First-principles data

Q: What does r²SCAN+DMFT at 600 K with a fixed double counting give for Fe4CoGe (space group P4/mmm)?
A: The sensitivity of the electrical resistivity to a factor-of-ten decrease in the assumed scattering rate is 6 %, the DMFT-calculated S²/ρ in the PM phase at 600 K is 0.4 μW/(cm K²) and the κ_e(600 K) from paramagnetic DMFT is 12.6 W m-1 K-1.

Q: What does r²SCAN+DMFT at 600 K with a fixed double counting give for Mn3Rh13 (space group Amm2, #38)?
A: The sensitivity of the electrical resistivity to a factor-of-ten decrease in the assumed scattering rate is 25 %, the DMFT-calculated S²/ρ in the PM phase at 600 K is 0.1 μW/(cm K²) and the κ_e(600 K) from paramagnetic DMFT is 44.5 W m-1 K-1.

Q: What does r²SCAN+DMFT at 600 K with a fixed double counting give for Mn3Co4Ga (space group I4/mmm, #139)?
A: The sensitivity of the electrical resistivity to a factor-of-ten decrease in the assumed scattering rate is 3 %, the DMFT-calculated S²/ρ in the PM phase at 600 K is 1.4 μW/(cm K²) and the κ_e(600 K) from paramagnetic DMFT is 9.4 W m-1 K-1.

Task: estimate the r²SCAN+DMFT at 600 K with J = 1.25 eV and a fixed double counting result for LaCoNi4 (space group Cmmm, #65) (j: 1.25, double counting: fixed, bands: r2scan, kelvin: 600).
Answer: sensitivity of the electrical resistivity to a factor-of-ten decrease in the assumed scattering rate 35 % and κ_e(600 K) from paramagnetic DMFT 19.3 W m-1 K-1

Q: What does r²SCAN+DMFT at 600 K with a fixed double counting give for Fe11Si5 (space group Pm-3m)?
A: The sensitivity of the electrical resistivity to a factor-of-ten decrease in the assumed scattering rate is 5 %, the DMFT-calculated S²/ρ in the PM phase at 600 K is 2.3 μW/(cm K²) and the κ_e(600 K) from paramagnetic DMFT is 6.4 W m-1 K-1.

Task: estimate the r²SCAN+DMFT at 600 K with a fixed double counting result for MnFe4 (space group Fmmm, #69).
Answer: sensitivity of the electrical resistivity to a factor-of-ten decrease in the assumed scattering rate 10 %, DMFT-calculated S²/ρ in the PM phase at 600 K 0.0 μW/(cm K²) and κ_e(600 K) from paramagnetic DMFT 18.8 W m-1 K-1

Q: What does r²SCAN+DMFT at 600 K with no U on the anions and a fixed double counting give for Cr3Te2S2 (space group C2/m, #12) (double counting: fixed, bands: r2scan, kelvin: 600)?
A: The sensitivity of the electrical resistivity to a factor-of-ten decrease in the assumed scattering rate is 3 %, the DMFT-calculated S²/ρ in the PM phase at 600 K is 0.3 μW/(cm K²) and the κ_e(600 K) from paramagnetic DMFT is 3.1 W m-1 K-1.

Q: What does r²SCAN+DMFT at 600 K with U = 6.6 eV and a fixed double counting give for Fe5B2 (space group C2/c, #15) (u: 6.6, double counting: fixed, bands: r2scan, kelvin: 600)?
A: The sensitivity of the electrical resistivity to a factor-of-ten decrease in the assumed scattering rate is 9 %, the DMFT-calculated S²/ρ in the PM phase at 600 K is 0.1 μW/(cm K²) and the κ_e(600 K) from paramagnetic DMFT is 14.4 W m-1 K-1.